[HSE06] monoclinic HfO2 (space group P21/c), Y on Hf's site next to interstitial Cu, charge +1, spin 1/2, about C1 symmetry, nucleus: Cu with 4 O at 1.90 to 1.92 Å and 2 Hf at 2.55 Å, part of the defect and with the most spin (remark: transition-metal guests' couplings missed their lab check; much of the isotropic part may be the PAW potential's error; the orbital term is left out, and may be large): copper-63 hyperfine interaction along the principal axis of weakest coupling = -120 MHz, middle-magnitude principal ⁶³Cu HFCC = -122 MHz, ⁶³Cu hyperfine A-tensor eigenvalue with the largest absolute value = -890 MHz, core-electron part A1c of the ⁶³Cu contact hyperfine coupling = -191 MHz